First-principles data

- InGeSbTe3 (P3m1): DFT (LDA) (remark: doubtful: it includes the strain energy of another functional's geometry) energy of formation -0.1 eV/atom
- BaLaAgS3 (Cmcm), +3% uniaxial strain along [001], other dimensions held: DFT-HSE06 lowest optical phonon at the zone centre (negative if imaginary) 44.56 cm⁻¹
- CsRb2ScP2O8 (P-3m1): DFT-PBEsol elastic constant C33 70.26 GPa, elastic constant C44 27.74 GPa, Poisson's ratio (Hill average) 0.281, longitudinal speed of sound in a polycrystal 5.186 km/s, transverse speed of sound in a polycrystal 2.864 km/s, elastic Debye temperature 382.7 K
- Ca4Co (Pm-3m): DFT-HSE06 lowest optical phonon at the zone centre (negative if imaginary) 77.01 cm⁻¹
- Sc4TiC4 (I4/m): MACE-MPA-0 (machine-learned potential) shear modulus (Hill average) 83.49 GPa, Young's modulus (Hill average) 206.7 GPa, elastic constant C11 239.5 GPa, elastic constant C12 62.02 GPa, elastic constant C13 76.30 GPa, elastic constant C33 280.0 GPa
- AlInTeS5 (P1): PET-MAD-S 1.6 (machine-learned potential) (remark: doubtful: this method may have relaxed the cell to another structure than the given one) lowest optical phonon at the zone centre (negative if imaginary) 52.59 cm⁻¹
- PbHgS2 (P-3m1): DFT-r2SCAN density 8.121 g/cm³, mean distance to the nearest neighbour 2.848 Å, lattice constant a 4.024 Å, lattice constant c 6.879 Å, mean distance from the Pb site to its 6 nearest neighbours 2.983 Å
- SrYScTe4 (P2/m), +2.4% biaxial strain in the (001) plane: DFT-HSE06 lowest optical phonon at the zone centre (negative if imaginary) 47.39 cm⁻¹
- BaSbAs (P2_1/m): DFT-r2SCAN lattice constant a 4.666 Å, lattice constant b 4.336 Å, lattice constant c 9.954 Å, density 5.624 g/cm³, mean distance to the nearest neighbour 2.955 Å, β of the conventional cell 101.6 °
- Ta2SiP (P4mm), on the lattice of W2SiP: AM05 density of states within about 0.2 eV of the Fermi level 0.430 states/eV per atom, mean Fermi velocity 4.658 10⁵ m/s
- Ba2InBiO6 (Fm-3m): vdW-DF2 (remark: without LO-TO splitting) top optical phonon 597 cm-1
- BeSiSb2 (I-42d): DFT-r2SCAN hole mass (harmonic mean over directions) 0.171 m_e
- carbonyl sulfide (COS) (R3m), at 4.5 GPa: r2SCAN+D3(BJ) computed band gap 4.5 eV
- HfW2O8 (P-3m1), -1.6% biaxial strain in the (0001) plane: HSE06+D3 lowest optical phonon at the zone centre (negative if imaginary) 30.16 cm⁻¹
- Ca2RuIrGaSi (Pmm2): PET-MAD-S 1.6 (machine-learned potential) (remark: without LO-TO splitting) top optical phonon 363 cm-1
- MgCd2Zn4O7 (Cm), +1% biaxial strain in the (001) plane: optB88-vdW computed smallest direct gap 0.970 eV